First-principles data

amorphous MoO3 with 4.1 OH per nm² (a model of molybdenum's native oxide), reaction O-H* + HfCpCl3 → O-Hf(C5H5)Cl2* + HCl (HfCpCl3 = trichloro(cyclopentadienyl)hafnium), 1.46 nm² cell; r2SCAN+rVV10 (remark: this method missed its lab check on barriers; one patch of a glass that a learned potential made); activation barrier (from the adsorbed state): 0.60 eV; transition-state energy (relative to the separated reactants): -0.53 eV
W(NtBu)2(NMe2)2 adsorbed on α-cristobalite SiO2(101) with 4.9 Si-CH3 per nm², intact molecule, surface coverage 0.61 nm^-2; r2SCAN+rVV10; deformation energy of the surface: 0.01 eV; deformation energy of the adsorbate: 0.02 eV; interaction energy of the deformed adsorbate and surface: -0.63 eV; nonlocal dispersion term of the adsorption energy: -0.51 eV
SiF₄ adsorbed on C54-TiSi₂(111) with Si termination; RPBE//rev-vdW-DF2 (remark: the same calculation in rev-vdW-DF2 missed its lab check); adsorption energy (negative if bound): 0.08 eV; formation energy (against HF(g), SiH4(g) and H2(g)): -4.55 eV
the reaction CH3C(C)O* → CH3CO* + C* on Co(0001); harmonic transition-state theory on RPBE//rev-vdW-DF2; log10 of the forward rate constant in s⁻¹ (200 °C): 2.9; log10 of the forward rate constant in s⁻¹ (300 °C): 4.6; log10 of the forward rate constant in s⁻¹ (400 °C): 5.8; log10 of the backward rate constant in s⁻¹ (300 °C, per site at unit coverages): 9.5
gas-phase ion-pair formation e⁻ + InH2(iPr) → InH2⁻ + iPr⁺ + e⁻; CCSD(T)//ωB97X-D3(BJ) (remark: not checked against measurements); thermochemical threshold energy at 0 K: 8.36 eV
the reaction CHOH* → CH* + OH* on Ni(111); optB88-vdW//rev-vdW-DF2 (remark: the same calculation in rev-vdW-DF2 missed its lab check); activation barrier from the adsorbed reactant: 0.61 eV
periclase (MgO), Pb incorporated on the Mg sublattice, charge state 0, 1×10²⁰ defects per cm³; r2SCAN + T-matrix and Boltzmann transport (remark: this method missed its lab check); lattice thermal conductivity at 200 K: 44.8 W/(m K); lattice thermal conductivity at 400 K: 27.0 W/(m K); lattice thermal conductivity at 600 K: 18.6 W/(m K)
amorphous InGaZnO_x (In/Ga/Zn molar ratio 2/1/1), O atom (bonded to 2 In and 1 Zn; 2.55 Å from the defect) at an O vacancy (charge 0; the missing O was bonded to 3 In and 1 Zn; nearest metals Zn at 1.7 Å, In at 2.1 Å, In at 2.1 Å, In at 2.6 Å and In at 3.5 Å); r2SCAN (remark: not checked against measurements; a learned potential made the glass; with the core hole its sign may differ); initial-state O 1s binding-energy shift (relative to its element's mean in the defect-free film): -0.04 eV; initial-state O 1s binding-energy shift (relative to the same atom without the defect): -0.03 eV
CH₂C(C)CH₂O on the (101̄5) surface of ruthenium; rev-vdW-DF2 (remark: this method missed its lab check); formation energy (against CH4(g), H2O(g) and H2(g)): 2.80 eV
wurtzite ZnO (P63mc), N on O's site, net spin 2 μB at charge +3 and 1 μB at charge +2; HSE06 (remark: one charge is never the lowest (negative U); such energies were too low in their lab check); vertical emission energy if radiative (electron capture at charge +3): 0.46 eV; vertical photoionization energy (hole release from charge +3): 2.08 eV
substitutional F at the O site in amorphous InGaZnO₄ quenched at 3 K/ps, O site, d(O–Ga) = 1.84, 1.86 Å and d(O–In) = 2.20 Å in the pristine structure, E_F = E_CBM, chemical potentials from ½F₂ and ½O₂; HISS (remark: a learned potential made the glass; not checked against measurements; one site in one model); formation energy (charge +1): 0.49 eV; formation energy (charge -1): 1.16 eV
bare Mo(110), reaction Si(nBu)(OH)3 → C4H11O3Si* + H* (by O-H scission; Si(nBu)(OH)3 = butyltrihydroxysilane), 1.12 nm² cell, gas at 10 Pa; transition-state theory on optB88-vdW//r2SCAN+rVV10 (remark: r2SCAN+rVV10 missed its lab check on sticking probabilities; with estimated vibrations); log10 of the net rate per site in s⁻¹, ignoring competing reactions (150 °C): 4.3; log10 of the net rate per site in s⁻¹, ignoring competing reactions (250 °C): 4.3; log10 of the net rate per site in s⁻¹, ignoring competing reactions (350 °C): 4.3; log10 of the net rate per site in s⁻¹, ignoring competing reactions (450 °C): 4.2
C (Fd3̄m, cubic), diffusion of interstitial He, path: the lowest for long-range travel, charge 0; HSE06 (remark: the same calculation in r2SCAN missed its lab check); lowest principal value of the saddle's elastic dipole less the ground state's orientation average (positive if it expands the crystal): -13.2 eV; middle principal value of the saddle's elastic dipole less the ground state's orientation average (positive if it expands the crystal): 11.1 eV; highest principal value of the saddle's elastic dipole less the ground state's orientation average (positive if it expands the crystal): 11.1 eV
single V atom on freestanding pristine monolayer GaSe; r2SCAN+rVV10 (remark: not checked against measurements; the highest hop lies on one face, not in the crossing); barrier to pass through the sheet from its deepest site: 1.55 eV
a-C:H network whose H atomic fraction is 36% (represented by C₉₆H₅₄), reaction C=C + H2O → C(OH)-CH of one molecule with one C=C bond, at one 1.35 Å bond picked for a low transition state, with the attacked C bonded to 3 C, and the double bond's other C to 3 C at angles of 109° and 115° to the bond, in the product; r2SCAN+rVV10 (remark: the glass is a bond-switching model); Bader charge of the attacked C: 0.44 e; Bader charge of the double bond's other C: -0.01 e; Bader charge of the molecule's O: -1.13 e; Bader charge of the transferred H: 0.04 e
single Cl-for-O substitution in amorphous-phase Ga₂O₃, at an O site with original Ga–O bond lengths of 1.83, 1.91 and 1.92 Å; r2SCAN (remark: a learned potential made the glass; not checked against measurements; one site in one model); reaction energy of filling the O vacancy (negative if favourable) (from ½Cl2, charge 0 when empty and +1 when filled, Fermi level at the conduction band minimum): -1.54 eV; reaction energy of filling the O vacancy (negative if favourable) (from ½Cl2, charge +2 when empty and +1 when filled, Fermi level at the conduction band minimum): -2.34 eV
AlN(101̄0) fully covered by NH₂ on the top Al sites and H on the top N sites, one per site, reaction N-AlMeCl* + NH3 → N-AlCl(NH2)* + CH4 (co-reactant's ligand exchange; following N-H* + AlMe2Cl → N-AlMeCl* + CH4; the grafted Al is bonded to one N and one NH2 of the surface), surface cell area 0.93 nm²; transition-state theory on RPBE//r2SCAN+rVV10 (remark: r2SCAN+rVV10 missed its lab check on barriers); log10 of the rate of crossing the barrier in s⁻¹ (from the gas at 1 Torr, per free site, 100 °C): -17.7; log10 of the rate of crossing the barrier in s⁻¹ (from the gas at 1 Torr, per free site, 200 °C): -13.4; log10 of the rate of crossing the barrier in s⁻¹ (from the gas at 1 Torr, per free site, 300 °C): -10.6; log10 of the rate of crossing the barrier in s⁻¹ (from the gas at 1 Torr, per free site, 400 °C): -8.5
OH-terminated amorphous Al₂O₃ (7.2 OH nm⁻²), 1-hexyne adsorbed, 1.11 nm² slab cell, gas phase at 10 Pa; transition-state theory on ωB97M-V//r2SCAN+rVV10 (remark: not checked against measurements; includes a surface proton's move; one patch of a glass that a learned potential made; the slab has a lower form); log10 of the equilibrium fractional coverage by the intact molecule, ignoring reactions (250 °C): -4.9
amorphous In₃GaZn₂O₈ capped with amorphous Al₂O₃, Al atom (bonded to 4 O at 1.74 to 1.88 Å; 2.7 Å from the defect's centre; 5.0 Å into the amorphous Al2O3 from the interface) at an O vacancy with added N (charge +1; 5.2 Å into the amorphous Al2O3 from the interface) in a stack; HSE06 (remark: one small model of the interface; includes a wider rearrangement of the stack); intrinsic-atomic-orbital (IAO) charge of Al (ground state): 1.36 e
the gas-phase reaction Co(iPr-dad)2 → Co(iPr-dad) + iPr-dad, iPr-dad: 1,4-diisopropyl-1,4-diazabutadiene; a collision-limit estimate on PBE0-D3(BJ) with Lindemann falloff (remark: not checked against measurements; a ground state's spin is unsure); log10 of an upper bound on the rate constant in s⁻¹ (300 °C, in 100 Pa of N2): -7.5
amorphous SiCN:H with a hydrogen content of 39 at.% (simulation cell Si₃₆N₂₂C₂₈H₅₄), reaction Si-C + H2 → Si-H + H-C of one molecule with one Si-C bond, for one 1.95 Å Si–C bond selected for low transition-state energy, attacked Si coordinated by 2 N and 2 C, leaving C by 1 H and 3 Si, at 85°, 108° and 122° to the breaking bond; transition-state theory on r2SCAN+rVV10 (remark: not checked against measurements; the glass is a bond-switching model; may be several orders of magnitude too high; no tunnelling or back reaction); log10 of the rate constant in s⁻¹ (once the molecule is beside the bond, 25 °C): -22.5; log10 of the rate per bond in s⁻¹ (in equilibrium with the gas at 1 bar, 25 °C): -24.7
HNMe2 adsorbed on β-Si3N4(0001) with 6.0 F and 6.0 NH per nm², intact molecule, surface coverage 0.67 nm^-2; RPBE-D3//r2SCAN+rVV10 (remark: not checked against measurements); adsorption energy (negative if bound): -0.50 eV
isolated system of one neutral cobalt atom and one neutral copper atom, most stable electronic state found, E = 0 for the dissociated atoms; scalar-relativistic MP2 (remark: not checked against measurements; less sure, as one determinant describes the pair poorly); interaction energy (0.8 Å apart): 217.9 eV; interaction energy (0.9 Å apart): 131.9 eV; interaction energy (1 Å apart): 79.38 eV; interaction energy (1.4 Å apart): 11.32 eV
the aqueous equilibrium [TaF3(OH)2(H2O)] ⇌ [TaOF3(OH)(H2O)]⁻ + H⁺; PBE0-D3(BJ)/SMD//B3LYP-D4 with no outer waters and a literature proton hydration energy (remark: the same calculation in ωB97M-V/SMD missed its lab check; the method's mean absolute error on like measurements is 4.1 log units); pKa at 25 °C: 0.4